{"compound": "Sc3Co2Ga", "space_group": "P4/mmm", "system": "-2.4% uniaxial strain along [001]", "method": "PBEsol", "remark": "without LO-TO splitting", "highest Γ-point phonon frequency [cm⁻¹]": 311}
{"compound": "YNiHgSn2", "space_group": "I-4m2", "method": "SOGGA", "remark": "without LO-TO splitting", "highest Γ-point phonon frequency [cm⁻¹]": 216}
{"compound": "ordered Mg0.2Cd0.8S", "space_group": "R3m", "system": "-3.6% biaxial strain in the (11-20) plane, other dimensions held", "method": "r²SCAN", "remark": "without LO-TO splitting", "highest Γ-point phonon frequency [cm⁻¹]": 405}
{"compound": "Ga3B4P7", "space_group": "I-4m2", "method": "r²SCAN", "remark": "without LO-TO splitting", "highest Γ-point phonon frequency [cm⁻¹]": 718}
{"compound": "ordered Ga0.4Al0.6N", "space_group": "R3m", "system": "-1.2% biaxial strain in the (0001) plane", "method": "PBEsol", "remark": "without LO-TO splitting", "highest Γ-point phonon frequency [cm⁻¹]": 838}
{"compound": "InCrO2", "space_group": "R-3m", "system": "+1.5% biaxial strain in the (11-20) plane", "method": "r²SCAN", "remark": "without LO-TO splitting", "highest Γ-point phonon frequency [cm⁻¹]": 585}
{"compound": "TiS2 (titanium disulfide)", "space_group": "P42/mnm", "system": "at 4 GPa", "method": "HISS", "remark": "without LO-TO splitting", "highest Γ-point phonon frequency [cm⁻¹]": 450}
{"compound": "VWSi2C4", "space_group": "P3m1", "system": "on the lattice of NbWSi2C4", "method": "PBEsol", "remark": "without LO-TO splitting", "highest Γ-point phonon frequency [cm⁻¹]": 734}
{"compound": "Ta2Mn", "space_group": "I4/mmm", "method": "AM05", "remark": "without LO-TO splitting", "highest Γ-point phonon frequency [cm⁻¹]": 261}
{"compound": "KNaZnS2", "space_group": "C2/c", "method": "SevenNet-0 (machine-learned potential)", "remark": "without LO-TO splitting", "highest Γ-point phonon frequency [cm⁻¹]": 292}
{"compound": "half-Heusler HfIrSb", "method": "HSE06", "remark": "without LO-TO splitting", "highest Γ-point phonon frequency [cm⁻¹]": 182}
{"compound": "CoIn2", "space_group": "I4/mcm", "method": "PET-OMat-S (machine-learned potential)", "remark": "without LO-TO splitting", "highest Γ-point phonon frequency [cm⁻¹]": 217}
{"compound": "Be2Mg2Se3Te", "space_group": "R3m", "system": "+1% uniaxial strain along [1-100]", "method": "r²SCAN", "remark": "without LO-TO splitting", "highest Γ-point phonon frequency [cm⁻¹]": 549}
{"compound": "Li3PTe4", "space_group": "I-43m", "method": "PBEsol", "remark": "without LO-TO splitting", "highest Γ-point phonon frequency [cm⁻¹]": 326}
{"compound": "CaAg4P2", "space_group": "Cmmm", "system": "at 5 GPa", "method": "MACE-MPA-0 (machine-learned potential)", "remark": "without LO-TO splitting", "highest Γ-point phonon frequency [cm⁻¹]": 412}
{"compound": "chalcopyrite CuGaTe2", "space_group": "I-42d", "system": "-3% uniaxial strain along [110]", "method": "PBEsol", "remark": "without LO-TO splitting", "highest Γ-point phonon frequency [cm⁻¹]": 211}
{"compound": "Ru2IrSi3", "space_group": "P4/mmm", "method": "r²SCAN", "remark": "without LO-TO splitting", "highest Γ-point phonon frequency [cm⁻¹]": 431}
{"compound": "SbAlF6", "space_group": "R-3", "system": "on the lattice of IrAlF6", "method": "r²SCAN", "remark": "without LO-TO splitting", "highest Γ-point phonon frequency [cm⁻¹]": 614}
{"compound": "Mo2TiSi3", "space_group": "Amm2", "system": "+1.5% uniaxial strain along [010]", "method": "HSE06", "remark": "without LO-TO splitting", "highest Γ-point phonon frequency [cm⁻¹]": 409}
{"compound": "Sr2Ir2GaGe", "space_group": "P4mm", "method": "PBEsol", "remark": "without LO-TO splitting", "highest Γ-point phonon frequency [cm⁻¹]": 232}
{"compound": "bismuthinite (bismuth sulfide)", "system": "-0.75% biaxial strain in the (100) plane", "method": "MACE-MPA-0+D3(BJ) (machine-learned potential)", "remark": "without LO-TO splitting", "highest Γ-point phonon frequency [cm⁻¹]": 304}
{"compound": "Be2Zn3Se4Te", "space_group": "R3m", "method": "PBEsol", "remark": "without LO-TO splitting", "highest Γ-point phonon frequency [cm⁻¹]": 541}
{"compound": "MgSc2Rh", "space_group": "P4mm", "system": "at 6 GPa", "method": "HSE06", "remark": "without LO-TO splitting", "highest Γ-point phonon frequency [cm⁻¹]": 327}
{"compound": "Ag2CdGeS2Se2", "space_group": "Fmm2", "system": "on the lattice of Ag2CdSnS2Se2", "method": "r²SCAN", "remark": "without LO-TO splitting", "highest Γ-point phonon frequency [cm⁻¹]": 323}
{"compound": "SrLa2S2H4", "space_group": "I4/mmm", "method": "HSE06", "remark": "without LO-TO splitting", "highest Γ-point phonon frequency [cm⁻¹]": 1059}
{"compound": "ZrTi2AgN", "space_group": "P4/mmm", "system": "+2% uniaxial strain along [110], other dimensions held", "method": "HSE06", "remark": "without LO-TO splitting", "highest Γ-point phonon frequency [cm⁻¹]": 610}
{"compound": "In7Zn2", "space_group": "P-31m", "method": "vdW-DF-C09", "remark": "without LO-TO splitting", "highest Γ-point phonon frequency [cm⁻¹]": 141}
{"compound": "CrAu3", "space_group": "Pm-3m", "system": "on the lattice of CrIr3", "method": "r²SCAN", "remark": "without LO-TO splitting", "highest Γ-point phonon frequency [cm⁻¹]": 287}
{"compound": "Ti4RuPd", "space_group": "P4/mmm", "system": "-2% biaxial strain in the (001) plane", "method": "PBEsol", "remark": "without LO-TO splitting", "highest Γ-point phonon frequency [cm⁻¹]": 330}
{"compound": "ordered InAs0.75P0.25", "space_group": "Cm", "method": "GFN1-xTB (tight binding)", "remark": "without LO-TO splitting", "highest Γ-point phonon frequency [cm⁻¹]": 325}
{"compound": "Cd3Nb2O8", "space_group": "C2/m", "method": "MACE-MPA-0 (machine-learned potential)", "remark": "without LO-TO splitting", "highest Γ-point phonon frequency [cm⁻¹]": 762}
{"compound": "Al5NP4", "space_group": "Imm2", "method": "PBEsol", "remark": "without LO-TO splitting", "highest Γ-point phonon frequency [cm⁻¹]": 647}